| Crystal | Symmetry | Case | Theory | Result |
|---|---|---|---|---|
| Ir<sub>5</sub>RhB<sub>4</sub> | C2/m | (20-1) surface plane, IrB termination above Ir | r2SCAN meta-GGA | workfunction 5.2 eV |
| ordered Sr<sub>0.75</sub>Ca<sub>0.25</sub>CuO<sub>2</sub> | Pmmm | (001) surface plane, CuO termination above SrO, CuO and CaO, from the bulk band edges | HSE06 hybrid DFT | valence band maximum below the vacuum level 6.3 eV |